First-principles data

## Se-Ga-As glass (30 at.% Ga and 21 at.% As, balance Se)
r2SCAN+rVV10 results
remark: a learned potential made the glass; this method failed its lab check; its conductivities tend to be low
k$_{AF}$ (T = 300 K): 0.212 W m-1 K-1
D$_{th}$ at 300 K: 0.143 mm²/s

## aluminum silicon magnesium oxide glass (Al$_{0.57}$Si$_{0.36}$Mg$_{0.07}$O$_{1.645}$)
r2SCAN+rVV10 results
remark: a learned potential made the glass; this method failed its lab check; its conductivities tend to be low
k$_{AF}$ (T = 300 K): 1.15 W m-1 K-1
D$_{th}$ at 300 K: 0.528 mm²/s

## Ti-Te-O glass (cation ratio Ti:Te = 51:49)
r2SCAN+rVV10 results
remark: a learned potential made the glass; this method failed its lab check; its conductivities tend to be low
k$_{AF}$ (T = 300 K): 0.718 W m-1 K-1
D$_{th}$ at 300 K: 0.316 mm²/s

## Se-Ga glass (17 at.% Ga, balance Se)
r2SCAN+rVV10 results
remark: a learned potential made the glass; this method failed its lab check; its conductivities tend to be low
k$_{AF}$ (T = 300 K): 0.145 W m-1 K-1
D$_{th}$ at 300 K: 0.106 mm²/s

## bismuth barium oxide glass (Bi$_{0.64}$Ba$_{0.36}$O$_{1.32}$)
r2SCAN+rVV10 results
remark: a learned potential made the glass; this method failed its lab check; its conductivities tend to be low
k$_{AF}$ (T = 300 K): 0.407 W m-1 K-1
D$_{th}$ at 300 K: 0.233 mm²/s

## SiCaON glass (29.5 at.% Si, 13.9 at.% Ca, 23.8 at.% O and 32.8 at.% N)
r2SCAN+rVV10 results
remark: a learned potential made the glass; this method failed its lab check; its conductivities tend to be low
k$_{AF}$ (T = 300 K): 0.994 W m-1 K-1
D$_{th}$ at 300 K: 0.480 mm²/s

## amorphous Al67Zr27Nb6 oxide
r2SCAN+rVV10 results
remark: a learned potential made the glass; this method failed its lab check; its conductivities tend to be low
k$_{AF}$ (T = 300 K): 1.18 W m-1 K-1
D$_{th}$ at 300 K: 0.472 mm²/s

## silicon phosphorus oxide glass (Si$_{0.94}$P$_{0.06}$O$_{2.03}$)
r2SCAN+rVV10 results
remark: a learned potential made the glass; this method failed its lab check; its conductivities tend to be low
k$_{AF}$ (T = 300 K): 0.896 W m-1 K-1
D$_{th}$ at 300 K: 0.546 mm²/s

## amorphous Zn80Al15In5 oxide
r2SCAN+rVV10 results
remark: a learned potential made the glass; this method failed its lab check; its conductivities tend to be low
k$_{AF}$ (T = 300 K): 0.740 W m-1 K-1
D$_{th}$ at 300 K: 0.277 mm²/s

## aluminum titanium tantalum oxide glass (Al$_{0.52}$Ti$_{0.35}$Ta$_{0.13}$O$_{1.805}$)
r2SCAN+rVV10 results
remark: a learned potential made the glass; this method failed its lab check; its conductivities tend to be low
k$_{AF}$ (T = 300 K): 1.12 W m-1 K-1
D$_{th}$ at 300 K: 0.450 mm²/s

## HZO glass (Hf:Zr = 64:36)
r2SCAN+rVV10 results
remark: a learned potential made the glass; this method failed its lab check; its conductivities tend to be low
k$_{AF}$ (T = 300 K): 0.893 W m-1 K-1
D$_{th}$ at 300 K: 0.351 mm²/s

## Se-Sb-Ge glass (25 at.% Sb and 21 at.% Ge, balance Se)
r2SCAN+rVV10 results
remark: a learned potential made the glass; this method failed its lab check; its conductivities tend to be low
k$_{AF}$ (T = 300 K): 0.160 W m-1 K-1
D$_{th}$ at 300 K: 0.119 mm²/s

## silicon lithium yttrium oxide glass (Si$_{0.56}$Li$_{0.29}$Y$_{0.15}$O$_{1.49}$)
r2SCAN+rVV10 results
remark: a learned potential made the glass; this method failed its lab check; its conductivities tend to be low
k$_{AF}$ (T = 300 K): 0.870 W m-1 K-1
D$_{th}$ at 300 K: 0.403 mm²/s

## IGTO glass (Ga:In:Sn = 36:33:31)
r2SCAN+rVV10 results
remark: a learned potential made the glass; this method failed its lab check; its conductivities tend to be low
k$_{AF}$ (T = 300 K): 0.803 W m-1 K-1
D$_{th}$ at 300 K: 0.323 mm²/s

## amorphous Al45Ti30Hf25 oxide
r2SCAN+rVV10 results
remark: a learned potential made the glass; this method failed its lab check; its conductivities tend to be low
k$_{AF}$ (T = 300 K): 1.01 W m-1 K-1
D$_{th}$ at 300 K: 0.400 mm²/s

## Sb-Te glass (46 at.% Te, balance Sb)
r2SCAN+rVV10 results
remark: a learned potential made the glass; this method failed its lab check; its conductivities tend to be low
k$_{AF}$ (T = 300 K): 0.171 W m-1 K-1
D$_{th}$ at 300 K: 0.146 mm²/s

## amorphous In53Ge22Zn13Al12 oxide
r2SCAN+rVV10 results
remark: a learned potential made the glass; this method failed its lab check; its conductivities tend to be low
k$_{AF}$ (T = 300 K): 0.698 W m-1 K-1
D$_{th}$ at 300 K: 0.288 mm²/s

## ITO glass (In:Sn = 66:34)
r2SCAN+rVV10 results
remark: a learned potential made the glass; this method failed its lab check; its conductivities tend to be low
k$_{AF}$ (T = 300 K): 0.781 W m-1 K-1
D$_{th}$ at 300 K: 0.319 mm²/s

## SiAlON glass (37.4 at.% Si, 3.7 at.% Al, 15.9 at.% O and 43 at.% N)
r2SCAN+rVV10 results
remark: a learned potential made the glass; this method failed its lab check; its conductivities tend to be low
k$_{AF}$ (T = 300 K): 1.35 W m-1 K-1
D$_{th}$ at 300 K: 0.653 mm²/s

## amorphous Ta50Bi30Ti12Nb8 oxide
r2SCAN+rVV10 results
remark: a learned potential made the glass; this method failed its lab check; its conductivities tend to be low
k$_{AF}$ (T = 300 K): 0.630 W m-1 K-1
D$_{th}$ at 300 K: 0.288 mm²/s

## hafnium scandium oxide glass (Hf$_{0.57}$Sc$_{0.43}$O$_{1.785}$)
r2SCAN+rVV10 results
remark: a learned potential made the glass; this method failed its lab check; its conductivities tend to be low
k$_{AF}$ (T = 300 K): 0.923 W m-1 K-1
D$_{th}$ at 300 K: 0.354 mm²/s

## silicon phosphorus yttrium oxide glass (Si$_{0.71}$P$_{0.18}$Y$_{0.11}$O$_{2.035}$)
r2SCAN+rVV10 results
remark: a learned potential made the glass; this method failed its lab check; its conductivities tend to be low
k$_{AF}$ (T = 300 K): 0.756 W m-1 K-1
D$_{th}$ at 300 K: 0.427 mm²/s

## bismuth lead barium oxide glass (Bi$_{0.43}$Pb$_{0.37}$Ba$_{0.2}$O$_{1.215}$)
r2SCAN+rVV10 results
remark: a learned potential made the glass; this method failed its lab check; its conductivities tend to be low
k$_{AF}$ (T = 300 K): 0.341 W m-1 K-1
D$_{th}$ at 300 K: 0.203 mm²/s

## zinc gallium tungsten oxide glass (Zn$_{0.61}$Ga$_{0.26}$W$_{0.13}$O$_{1.39}$)
r2SCAN+rVV10 results
remark: a learned potential made the glass; this method failed its lab check; its conductivities tend to be low
k$_{AF}$ (T = 300 K): 0.694 W m-1 K-1
D$_{th}$ at 300 K: 0.271 mm²/s

## amorphous In77Si17Ge6 oxide
r2SCAN+rVV10 results
remark: a learned potential made the glass; this method failed its lab check; its conductivities tend to be low
k$_{AF}$ (T = 300 K): 0.690 W m-1 K-1
D$_{th}$ at 300 K: 0.290 mm²/s

## tantalum titanium lanthanum oxide glass (Ta$_{0.61}$Ti$_{0.26}$La$_{0.13}$O$_{2.24}$)
r2SCAN+rVV10 results
remark: a learned potential made the glass; this method failed its lab check; its conductivities tend to be low
k$_{AF}$ (T = 300 K): 0.716 W m-1 K-1
D$_{th}$ at 300 K: 0.316 mm²/s

## tin silicon zirconium indium oxide glass (Sn$_{0.42}$Si$_{0.24}$Zr$_{0.2}$In$_{0.14}$O$_{1.93}$)
r2SCAN+rVV10 results
remark: a learned potential made the glass; this method failed its lab check; its conductivities tend to be low
k$_{AF}$ (T = 300 K): 0.753 W m-1 K-1
D$_{th}$ at 300 K: 0.322 mm²/s

## Ge$_{3}$Si$_{3}$Se$_{4}$ glass
r2SCAN+rVV10 results
remark: a learned potential made the glass; this method failed its lab check; its conductivities tend to be low
k$_{AF}$ (T = 300 K): 0.214 W m-1 K-1
D$_{th}$ at 300 K: 0.148 mm²/s

## zinc indium germanium silicon oxide glass (Zn$_{0.65}$In$_{0.14}$Ge$_{0.13}$Si$_{0.08}$O$_{1.28}$)
r2SCAN+rVV10 results
remark: a learned potential made the glass; this method failed its lab check; its conductivities tend to be low
k$_{AF}$ (T = 300 K): 0.723 W m-1 K-1
D$_{th}$ at 300 K: 0.280 mm²/s

## titanium lanthanum silicon oxide glass (Ti$_{0.5}$La$_{0.26}$Si$_{0.24}$O$_{1.87}$)
r2SCAN+rVV10 results
remark: a learned potential made the glass; this method failed its lab check; its conductivities tend to be low
k$_{AF}$ (T = 300 K): 0.834 W m-1 K-1
D$_{th}$ at 300 K: 0.366 mm²/s

## tin indium silicon tungsten oxide glass (Sn$_{0.64}$In$_{0.17}$Si$_{0.1}$W$_{0.09}$O$_{2.005}$)
r2SCAN+rVV10 results
remark: a learned potential made the glass; this method failed its lab check; its conductivities tend to be low
k$_{AF}$ (T = 300 K): 0.712 W m-1 K-1
D$_{th}$ at 300 K: 0.300 mm²/s

## amorphous Si59H29C12 at 2.250 g/cm³
r2SCAN+rVV10 results
remark: a learned potential made the glass; the alloy has partly unmixed; this method failed its lab check; its conductivities tend to be low
k$_{AF}$ (T = 300 K): 0.609 W m-1 K-1
D$_{th}$ at 300 K: 0.328 mm²/s